* transition state for the insertion reaction GeCl4 + SiCl2 → GeCl3SiCl3 in the gas phase, on the singlet potential energy surface: ωB97X-D3(BJ) r(Ge–Cl) for the bond being broken 2.26 Å, order of the breaking germanium-chlorine bond from Mayer analysis 0.73, incipient Ge–Si bond distance 2.62 Å, forming-bond Ge-Si Mayer BO 0.55, incipient Si–Cl bond distance 2.55 Å, forming-bond Si-Cl Mayer BO 0.47
* gaseous GeCl(NMe2), name: chloro(dimethylamido)germanium: ωB97X-D3(BJ) distance between Ge and Cl 2.208 Å, distance between Ge and N 1.813 Å, chlorine–germanium–nitrogen angle 100 °